DFT results

formula; space group; system; functional; remark; binding energy (positive if they attract) [eV]
Cu; Fm-3m, #225; Mg_Cu-N_i pair, supercell of 108 sites, pair distance 3.05 Å, 3 shared host neighbours, N with 6 neighbouring Cu; PBEsol on rescaled r²SCAN geometries; not checked against measurements; 0.113